R3m-phase InGaZnO4 doped on the Ga site at Hf/(Hf + Ga) = 11.1 at.% (1.4×10²¹ Hf atoms/cm³) (crystalline, separate Ga and Zn layers, periodic dopants (q = 0), undoped r2SCAN cell, w/o SOC) was studied in r2SCAN (remark: not checked against measurements), where its EF − EC (undoped host with the same number of electrons in jellium) equals 1.344 eV.

Ge (Fd-3m) doped with 1.85 at.% substitutional Sb (8.1×10²⁰ cm⁻³) (neutral dopants arranged periodically, fixed undoped r2SCAN cell, without spin-orbit interaction, Ec evaluated at L) was studied in HSE06 on r2SCAN geometries (remark: not checked against measurements; the sampled k-points may miss some valleys), where its EF − EC (undoped host with the same number of electrons in jellium) equals 0.435 eV.

Within LAK on r2SCAN geometries, Al-doped ZnO (P63mc, 1.39% of Zn sites substituted, 5.9×10²⁰ cm⁻³) (periodic dopants in the neutral charge state, lattice vectors of the r2SCAN-relaxed undoped host, spin-orbit effects omitted) (remark: not checked against measurements) is found to have an EF − EC (undoped host with the same number of electrons in jellium) of 0.836 eV.

hexagonal ZnO (P63mc) with Mo substituting for 6.25% of the Zn atoms (2.6×10²¹ cm⁻³) (periodic dopants in the neutral charge state, lattice vectors of the r2SCAN-relaxed undoped host, spin-orbit effects omitted) was studied in TASK on r2SCAN geometries (remark: not checked against measurements; dopant states pin the Fermi level, so the carrier count is an estimate), where its electron Fermi energy (EF − Ec) from the unperturbed host band structure at the same carrier concentration equals 1.445 eV and its Fermi-level density of states N(EF) for the same number of electrons in rigid host bands equals 2.6e+21 per eV per cm³.

Within r2SCAN, R3m-phase InGaZnO4 doped on the Ga site at Ta/(Ta + Ga) = 11.1 at.% (1.4×10²¹ Ta atoms/cm³) (crystalline, separate Ga and Zn layers, periodic dopants (q = 0), undoped r2SCAN cell, w/o SOC) (remark: not checked against measurements) is found to have an electron Fermi energy (EF − Ec) from the unperturbed host band structure at the same carrier concentration of 1.875 eV and a Fermi-level density of states N(EF) for the same number of electrons in rigid host bands of 3.1e+21 per eV per cm³.

SiGe (space group F-43m) doped with 2.2×10²⁰ cm⁻³ Bi occupying 0.926% of the Ge sublattice (ordered-alloy model without spin-orbit coupling, periodic arrangement of neutral dopant atoms, undoped bulk r2SCAN cell dimensions) was studied in TASK on r2SCAN geometries (remark: not checked against measurements), where its electron Fermi energy (EF − Ec) from the unperturbed host band structure at the same carrier concentration equals 0.104 eV and its Fermi-level density of states N(EF) for the same number of electrons in rigid host bands equals 3.1e+21 per eV per cm³.

Ge-doped ZnO (P63mc, 2.08% of Zn sites substituted, 8.8×10²⁰ cm⁻³) (periodic dopants in the neutral charge state, lattice vectors of the r2SCAN-relaxed undoped host, spin-orbit effects omitted) was studied in LAK on r2SCAN geometries (remark: not checked against measurements), where its electron Fermi energy (EF − Ec) from the unperturbed host band structure at the same carrier concentration equals 1.437 eV and its Fermi-level density of states N(EF) for the same number of electrons in rigid host bands equals 2.6e+21 per eV per cm³.

the P42/mnm phase of SnO2 containing 1.7×10²¹ chlorine atoms per cm³ in place of 3.12% of its oxygen atoms (host at its undoped r2SCAN lattice constants, regularly spaced neutral dopants with local mm2 symmetry, without spin-orbit effects) was studied in TASK on r2SCAN geometries (remark: not checked against measurements; another form is close in energy, and other methods may prefer it), where its EF − EC equals 1.461 eV.

Within LAK on r2SCAN geometries, InGaZnO4 (R3m) with Ge on 6.25% of the In sites (7.7×10²⁰ cm⁻³) (crystal with Ga and Zn in separate layers, periodic array of neutral dopants, at the undoped r2SCAN lattice, no spin-orbit coupling) (remark: not checked against measurements) is found to have an electron Fermi energy (EF − Ec) from the unperturbed host band structure at the same carrier concentration of 0.971 eV and a Fermi-level density of states N(EF) for the same number of electrons in rigid host bands of 1.5e+21 per eV per cm³.

heavily antimony-doped 3C-SiC (F-43m, doping concentration 1.5×10²¹ cm⁻³, 3.12% Si-site substitution) (periodic dopants in the neutral charge state, lattice vectors of the r2SCAN-relaxed undoped host, spin-orbit effects omitted) was studied in TASK on r2SCAN geometries (remark: not checked against measurements), where its EF − EC (undoped host with the same number of electrons in jellium) equals 0.691 eV.

O-doped GaN (P63mc, 1.39% of N sites substituted, 6.1×10²⁰ cm⁻³) (periodic dopants in the neutral charge state, lattice vectors of the r2SCAN-relaxed undoped host, spin-orbit effects omitted) was studied in LAK on r2SCAN geometries (remark: not checked against measurements), where its electron Fermi energy (EF − Ec) from the unperturbed host band structure at the same carrier concentration equals 0.929 eV and its Fermi-level density of states N(EF) for the same number of electrons in rigid host bands equals 1.3e+21 per eV per cm³.

GaN (P63mc) with Si on 6.25% of the Ga sites (2.7×10²¹ cm⁻³) (periodic array of neutral dopants, at the undoped r2SCAN lattice, no spin-orbit coupling) was studied in TASK on r2SCAN geometries (remark: not checked against measurements), where its electron Fermi energy (EF − Ec) from the unperturbed host band structure at the same carrier concentration equals 1.897 eV and its Fermi-level density of states N(EF) for the same number of electrons in rigid host bands equals 3.5e+21 per eV per cm³.

Within LAK on r2SCAN geometries, hexagonal ZnO (P63mc) with Br substituting for 6.25% of the O atoms (2.6×10²¹ cm⁻³) (periodic dopants in the neutral charge state, lattice vectors of the r2SCAN-relaxed undoped host, spin-orbit effects omitted) (remark: not checked against measurements) is found to have an electron Fermi energy (EF − Ec) from the unperturbed host band structure at the same carrier concentration of 1.737 eV and a Fermi-level density of states N(EF) for the same number of electrons in rigid host bands of 3.3e+21 per eV per cm³.

Within TASK on r2SCAN geometries, 4H-SiC (P63mc) at a substitutional P doping level of 3.8×10²⁰/cm³ (0.781% of Si lattice sites) (neutral impurity under periodic boundary conditions, cubic-like (k) site surrounded by 4 C, site-symmetry group 3m, cell held at the undoped r2SCAN lattice, without spin-orbit coupling) (remark: not checked against measurements; another form is close in energy, and other methods may prefer it) is found to have an electron Fermi energy (EF − Ec) from the unperturbed host band structure at the same carrier concentration of 0.245 eV and a Fermi-level density of states N(EF) for the same number of electrons in rigid host bands of 3e+21 per eV per cm³.

Within LAK on r2SCAN geometries, R3m-phase InGaZnO4 doped on the Zn site at Al/(Al + Zn) = 11.1 at.% (1.4×10²¹ Al atoms/cm³) (crystalline, separate Ga and Zn layers, periodic dopants (q = 0), undoped r2SCAN cell, w/o SOC) (remark: not checked against measurements) is found to have an EF − EC of 1.298 eV.

R3m-phase InGaZnO4 doped on the Ga site at Zr/(Zr + Ga) = 11.1 at.% (1.4×10²¹ Zr atoms/cm³) (crystalline, separate Ga and Zn layers, periodic dopants (q = 0), undoped r2SCAN cell, w/o SOC) was studied in TASK on r2SCAN geometries (remark: not checked against measurements), where its EF − EC equals 1.210 eV.

Within r2SCAN, the P42/mnm phase of SnO2 containing 1.1×10²¹ tantalum atoms per cm³ in place of 4.17% of its tin atoms (periodic dopants in the neutral charge state, lattice vectors of the r2SCAN-relaxed undoped host, spin-orbit effects omitted) (remark: not checked against measurements) is found to have an EF − EC (undoped host with the same number of electrons in jellium) of 1.297 eV.

Si (Fd-3m) doped with 1.56 at.% substitutional Bi (7.7×10²⁰ cm⁻³) (periodic dopants in the neutral charge state, lattice vectors of the r2SCAN-relaxed undoped host, spin-orbit effects omitted) was studied in LAK on r2SCAN geometries (remark: not checked against measurements), where its EF − EC (undoped host with the same number of electrons in jellium) equals 0.233 eV.

In2O3 (space group Ia-3) with 6.25% of the In atoms replaced by Ti (1.9×10²¹ cm⁻³) (neutral dopants periodically arranged on sites of symmetry 2 with 6-fold oxygen coordination, undoped lattice constants from r2SCAN, SOC omitted) was studied in LAK on r2SCAN geometries (remark: not checked against measurements; another form is close in energy, and other methods may prefer it), where its electron Fermi energy (EF − Ec) from the unperturbed host band structure at the same carrier concentration equals 1.654 eV and its Fermi-level density of states N(EF) for the same number of electrons in rigid host bands equals 2.4e+21 per eV per cm³.

Within LAK on r2SCAN geometries, hexagonal ZnO (P63mc) with I substituting for 2.78% of the O atoms (1.2×10²¹ cm⁻³) (periodic dopants in the neutral charge state, lattice vectors of the r2SCAN-relaxed undoped host, spin-orbit effects omitted) (remark: not checked against measurements) is found to have an EF − EC (undoped host with the same number of electrons in jellium) of 1.185 eV.

Within TASK on r2SCAN geometries, crystalline silicon (Fd-3m) doped to 1.5×10²¹ cm⁻³ with substitutional arsenic (3.12 atomic percent) (periodic dopants in the neutral charge state, lattice vectors of the r2SCAN-relaxed undoped host, spin-orbit effects omitted) (remark: not checked against measurements) is found to have an EF − EC (undoped host with the same number of electrons in jellium) of 0.366 eV.

Within TASK on r2SCAN geometries, heavily tellurium-doped 3C-SiC (F-43m, doping concentration 3.0×10²¹ cm⁻³, 6.25% C-site substitution) (periodic dopants in the neutral charge state, lattice vectors of the r2SCAN-relaxed undoped host, spin-orbit effects omitted) (remark: not checked against measurements) is found to have an EF − EC (undoped host with the same number of electrons in jellium) of 1.538 eV.

Si (Fd-3m) with Sb on 0.463% of the Si sites (2.3×10²⁰ cm⁻³) (periodic array of neutral dopants, at the undoped r2SCAN lattice, no spin-orbit coupling) was studied in TASK on r2SCAN geometries (remark: not checked against measurements), where its EF − EC equals 0.122 eV.

Within r2SCAN, InP (space group F-43m) doped with 7.3×10²⁰ cm⁻³ Se occupying 3.7% of the P sublattice (ordered neutral dopants, r2SCAN+rVV10 lattice parameters of the pristine host, spin-orbit coupling neglected) (remark: not checked against measurements) is found to have an electron Fermi energy (EF − Ec) from the unperturbed host band structure at the same carrier concentration of 0.949 eV and a Fermi-level density of states N(EF) for the same number of electrons in rigid host bands of 4.5e+21 per eV per cm³.